quartz (SiO2) [P3221], P–Ga complex (P_Si–Ga_Si), charge -1, spin 1/2, about C1 symmetry, nucleus: O with 1 Si at 1.61 Å and 1 P at 1.69 Å, 1.69 Å from the atom with the most spin; r²SCAN on HSE06 geometries (remark: this charge is never the stable one; in a test radical the isotropic part was over 25% off the all-electron value); ¹⁷O A_iso: -158 MHz; axial component of the ¹⁷O hyperfine tensor, (A∥ − A_iso)/2: -28.3 MHz
monoclinic HfO2 [P21/c], Ru on Hf's site, charge 0, spin 1, about C1 symmetry, nucleus: O with 1 Ru at 1.95 Å and 2 Hf at 2.07 to 2.09 Å, 1.95 Å from the atom with the most spin; r²SCAN on HSE06 geometries (remark: in a test radical the isotropic part was over 25% off the all-electron value); ¹⁷O A_iso: -3.90 MHz; axial component of the ¹⁷O hyperfine tensor, (A∥ − A_iso)/2: -4.61 MHz
theta-Al2O3, N at the O position (N_O), charge 0, spin 1/2, on the O site with 3 Al at a mean 1.79 Å, about Cs symmetry, nucleus: O with 3 Al at 1.76 to 1.88 Å, 2.9 Å from the atom with the most spin; PBEsol on HSE06 geometries; ¹⁷O A_iso: -2.05 MHz; axial component of the ¹⁷O hyperfine tensor, (A∥ − A_iso)/2: -4.69 MHz; oxygen-17 quadrupole coupling constant (QCC): 3.39 MHz; spin density integrated over the atom's Voronoi cell: 0.028 electrons